Calculated properties

Compound; Symmetry; Case; Method; Surface energy [J m-2]
Ti3InN; Cmcm; (021) surface; r²SCAN; 2.02